| Compound | Symmetry | Method | Result |
|---|---|---|---|
| AlSe | R3m | HSE06+D3(BJ) | volume 23.7 Å³/atom |
| AlNaSi | P-6m2 | GAM | density of states within about 0.2 eV of the Fermi energy 0.174 states/eV per atom; average Fermi velocity 3.876 10⁵ m/s |
| PtPdTiZrSi2 | I212121 | PET-OMat-S (machine-learned potential) | VRH shear modulus G 64.87 GPa; polycrystalline Young's modulus (Hill) 169.1 GPa; maximum phonon frequency at Γ (simulation cell) 332.8 1/cm; alloy formation enthalpy from the P-4m2 parent compounds ZrTiPt2Si2 and ZrTiPd2Si2 2.629 meV per atom; ν (Hill average) 0.304; polycrystalline longitudinal elastic wave velocity vl 5.486 km/s |
| Cu3C | R-3c | PBEsol | maximum phonon frequency at Γ (simulation cell) 696.9 1/cm |